PBEsol+SOC gives tetragonal FeNiCu₂ (P4mm) a N(E) within ~0.2 eV of EF of 0.692 states/eV per atom, a maximum spin magnetic moment on a single atom of 2.483 Bohr magnetons and a highest atom-resolved orbital moment mL in absolute value of 0.061 Bohr magnetons.

rMS-RPBEl gives GeSi7C2 (Imm2) a N(E) within ~0.2 eV of EF of 0.054 states/eV per atom.

r2SCAN gives tetragonal ScMnGe (I4/mmm) a N(E) within ~0.2 eV of EF of 0.822 states/eV per atom, a spin polarisation near the Fermi level of -30.00 %, an arithmetic mean of the Voigt and Reuss shear moduli of 62.99 GPa, an E_Hill of 150.5 GPa, a maximum spin magnetic moment on a single atom of 3.895 Bohr magnetons and an energy difference ΔE with respect to the P-62m phase of 40.89 meV/atom.

mBEEF predicts that tetragonal Zr₅FeZn₄ (P4/mmm) has a N(E) within ~0.2 eV of EF of 0.425 states/eV per atom, a spin polarisation near the Fermi level of 9.48 % and a maximum spin magnetic moment on a single atom of 1.616 Bohr magnetons.

rev-vdW-DF2 predicts that 1T-Nb₂CS₂ (P-3m1) (at 1 GPa) has a N(E) within ~0.2 eV of EF of 0.284 states/eV per atom.

r2SCAN predicts that tetragonal TiS₂ (P4₂/mnm) has a N(E) within ~0.2 eV of EF of 0.077 states/eV per atom.

AM05 gives trigonal Nb₅Mo₄ (P-3m1) a N(E) within ~0.2 eV of EF of 0.603 states/eV per atom.

LDA gives rhombohedral Zr₂IrRu₃ (R-3m) (+1.5% biaxial strain in the (0001) plane, other dimensions held) (remark: doubtful: the average over energy may be far from the value at the Fermi level itself, and can even change the other way) a N(E) within ~0.2 eV of EF of 1.183 states/eV per atom.

PBEsol gives PdNi2Si6 (I4/mmm) a N(E) within ~0.2 eV of EF of 0.318 states/eV per atom.

PBEsol predicts that La2FeScSe6 (Fm-3m) (at 2 GPa) has a N(E) within ~0.2 eV of EF of 0.567 states/eV per atom, a spin polarisation near the Fermi level of -81.90 % and a maximum spin magnetic moment on a single atom of 0.868 Bohr magnetons.

MVS gives Sn5Pb3Si2 (Imm2) (-4.5% biaxial strain in the (010) plane) a N(E) within ~0.2 eV of EF of 0.146 states/eV per atom.

HSE06 predicts that rhombohedral Ni₃Te₄ (R-3m) (at 15 GPa) has a N(E) within ~0.2 eV of EF of 0.491 states/eV per atom.